Q: What does r2SCAN + transition-state theory with a kT/h prefactor give for a Si dangling bond (backed by three Si) near the interface of SiO2 on Si(001) (model 3) (0.8 Å into the Si from interface 2, total charge +1, reaction: Si-H + H on an anion → bare Si + H2) (remark: one path at one site in one model; the H2 is bound to the site; the same calculation in HSE06 missed its lab check)?
A: The zero-point-corrected log10 of the reverse reaction rate in s⁻¹ at 125 °C is 10.3 and the zero-point-corrected log10 of the reverse reaction rate in s⁻¹ at 400 °C is 11.6.

Task: estimate the PBE0-D3(BJ)/SMD//B3LYP-D4 result for the aqueous cleavage of the Si-Si bond of Si(SiH3)F2-SiH3 (a cluster model of silicon) by HF (6 further explicit waters, etchant at 1 mol/L, associative path) (remark: this method missed its lab check; the change with temperature is unreliable; B3LYP-D4 and ωB97M-V disagree, so the saddle may be misplaced).
Answer: log₁₀(k_TST/s⁻¹) per bond (80 °C, [etchant] = 1 M) -1.4

Q: What does ωB97X-D3(BJ) give for the gas-phase protolysis Ru(CH3)Cp(CO)2 + N2H4 → Ru(NH2NH)Cp(CO)2 + CH4?
A: The length of the reacting Ru–C bond in the first reactant is 2.12 Å, the Mayer bond order of the reacting Ru-C bond in the first reactant is 0.94, the Ru partial charge in the first reactant (Hirshfeld scheme) is 0.33 e, the internuclear distance of the reacting H–N bond in the second reactant is 1.02 Å and the Mayer bond index for the H-N bond that reacts in the second reactant is 0.99.

Q: What does GGA-PBEsol give for ZrO₂ (polar orthorhombic, Pca2_1) co-doped with Y on 6.25% and Ti on 3.12% of cation sites, with charge-compensating vacancies on 1.56% of the O sublattice (stress-free, single Zr₂₉Y₂TiO₆₃ special quasirandom structure, collective polarization reversal through the Pbcm intermediate with oxygen crossing the cation planes) (remark: not checked against measurements)?
A: The ΔE_sw (switching barrier) is 125.4 meV per formula unit, the energy difference between the reversed and initial states at fixed dopant positions is 4.5 meV per formula unit and the P_sp (half the switching charge along c) is 67.0 μC/cm2.